gaseous ZrCl3(dmae) (name: trichloro(2-dimethylaminoethoxo)zirconium) was studied in PBE0-D3(BJ)//ωB97X-D3(BJ) (remark: not checked against measurements), where its IE_v equals 9.93 eV, its adiabatic ionization energy (rearranged cation) equals 8.17 eV, its vertical electron affinity (VEA) equals 0.31 eV, its adiabatic electron affinity E_ea equals 0.79 eV and its VDE (anion) equals 1.27 eV.

MoF₆ adsorption complex on hydroxylated wz-ZnO(101̄0) (3.0 terminal OH/nm², 3.0 bridging OH/nm², 3.0 H₂O/nm²) (coverage 0.75 per nm², reacted: MoOF6 (with O from the surface, on Zn)) was studied in r2SCAN+rVV10 (remark: not checked against measurements; other products may be lower), where its E_ads for reactive adsorption from the gas phase (negative if exothermic) equals -2.39 eV.

Within r2SCAN, Zr_Ta substitutional defect in amorphous Ta₅₀Si₂₀N₃₀ (average over sites) (remark: not checked against measurements; a learned potential made the glass; some hops end in hardly any well; sites were chosen for an easy hop of the host's atom) is found to have a hopping barrier to a neighbouring vacant Ta site of 1.38 eV.

Within rev-vdW-DF2, substitutional Nb at the Si site 5.0 Å below the Ni/Si-terminated NiSi(010) surface (indexed with b < a < c) (remark: this method missed its lab check on pure metals) is found to have an E_sub (Nb replacing Si, solid Nb and Si as references) of 1.95 eV.